First-principles data

Compound & Space group & Case & Functional & Remark & Common logarithm of the equilibrium B-to-host atom ratio in solid solution at 100 °C & Common logarithm of the equilibrium B-to-host atom ratio in solid solution at 400 °C & Common logarithm of the equilibrium B-to-host atom ratio in solid solution at 800 °C \\
\hline
cubic WN & Pm$\bar{3}$m & B interstitial, under 1 bar each of B2H6 and H2, if no compound forms & r2SCAN+rVV10 on rescaled r2SCAN geometries & not checked against measurements; beyond the dilute limit, so only a formal value & 9.9 & 7.3 & 6.2 \\